Computed values

At the r2SCAN level, BaCa2 [P6/mmm] shows a ΔHf of 0.1 eV per atom.
According to r²SCAN+rVV10, RbBi2IF6 [Imm2] has a ΔHf of -2.4 eV per atom.
At the r2SCAN level, Ba2SeCl2 [P-3m1] shows a ΔHf of -2.7 eV per atom.
According to r2SCAN, CsCu3Se2 [R-3m] has a ΔHf of -0.5 eV per atom.
According to r²SCAN+rVV10, Mn2Zn2As2Te [I-4m2] has a ΔHf of -0.4 eV per atom.
According to HSEsol, Li5Te2I [P3m1] has a ΔHf of -1.2 eV per atom.
At the r2SCAN level, WMo3O8 [P1] shows a ΔHf of -2.1 eV per atom.
At the r2SCAN level, BN [Amm2] shows a ΔHf of -1.3 eV per atom. When BN (hexagonal (h-BN), P63/mmc) is measured, the formation enthalpy is -250.91 kJ/mol (298 K).
According to r2SCAN, Cr2OsN4 [Fd-3m] has a ΔHf of -0.2 eV per atom.
At the r2SCAN level, K2Be2O3 [I213] shows a ΔHf of -2.2 eV per atom.
According to r²SCAN+U, LiCo3Ge2O8 [C2/m] has a ΔHf of -1.7 eV per atom.
At the r²SCAN0 level, LiBF4 [Cmcm] shows a ΔHf of -3.3 eV per atom. Experiment gives LiBF4 (orthorhombic) a formation enthalpy of -1876 kJ/mol (298.15 K).
According to r2SCAN, PrNi5 [P6/mmm] has a ΔHf of -0.2 eV per atom. Experiment gives PrNi5 (P6/mmm) a formation enthalpy of -0.2774 eV/atom (CaCu5 type).
According to r²SCAN+D4, LiScSe2 [Imma] has a ΔHf of -1.8 eV per atom.
At the r²SCAN+rVV10 level, Ho5O5Br3Cl2 [P4/n] shows a ΔHf of -3.4 eV per atom.
According to r²SCAN+U+rVV10, RbMnO2 [P21/c] has a ΔHf of -1.8 eV per atom.
According to r2SCAN, Li2MgSnS4 [I-4] has a ΔHf of -1.2 eV per atom.
At the r2SCAN level, TiFeCoSi [P4/nmm] shows a ΔHf of -0.6 eV per atom.
At the r2SCAN level, GdTaN2 [P63/mmc] shows a ΔHf of -1.5 eV per atom.
According to r²SCANh, Ta2WO8 [Pmma] has a ΔHf of -2.8 eV per atom.
At the r²SCAN+rVV10 level, GaCl [Pnma] shows a ΔHf of -0.8 eV per atom.
At the LDA level, InBi [P4/nmm] shows a ΔHf of 0.0 eV per atom.
At the HSE06+D3 level, Hg3S2 [C2/c] shows a ΔHf of -0.2 eV per atom.
At the r²SCAN+U level, Ca2CoVO5 [Ima2] shows a ΔHf of -2.6 eV per atom.
At the r2SCAN level, La2ZnSb4 [I-4m2] shows a ΔHf of -0.9 eV per atom.
At the r2SCAN level, EuPd2AuSb [P4/nmm] shows a ΔHf of -0.7 eV per atom.
At the r²SCAN+rVV10 level, Rb3(OH)3·2H2O [Imm2] shows a ΔHf of -1.3 eV per atom.
At the PBE level, SrSnN2 [I-42d] shows a ΔHf of -0.3 eV per atom.
At the r²SCAN+rVV10 level, RbSm(CO3)2 [C2/c] shows a ΔHf of -2.3 eV per atom.
According to HSE06, Cs2PoF6 [P-3m1] has a ΔHf of -2.6 eV per atom.
According to PBE, RbFe2O3(OH) [Ama2] has a ΔHf of -1.4 eV per atom.
At the r²SCAN+rVV10 level, PtThF6 [I41/a] shows a ΔHf of -3.1 eV per atom.